Within r²SCAN, Hf4ZrNbN6 (P3m1) (+1.5% biaxial strain in the (0001) plane) is found to have a strain perpendicular to the (0001) plane of -1.380 %.
Within mBJ, ScGa3O6 (Cm) (+2% biaxial strain in the (001) plane) is found to have a conduction-band effective mass of 0.41 m₀.
Within r²SCAN, B31 NiSi is found to have a N(E) within ~0.4 eV of EF of 0.250 states/eV per atom.
Within GFN1-xTB (tight binding), Al3PAs2 (Imm2) is found to have a volume of 21.5 Å^3/atom.